At the r²SCAN level, Se substituting for S in KPt2S3 (R-3m) (1 in 12) shows a length of lattice vector a of 7.126 angstrom, a unit-cell edge length c of 19.21 angstrom, an average of the 3 shortest interatomic distances from the doping site of 2.470 angstrom and a relative change in mean atomic volume of 0.793 %. At the RPBE level, the Fe2Pt3Ni (001) surface (P2/m) (slab thickness = 13.2 Å) shows a net magnetization of 1.33 μB/atom.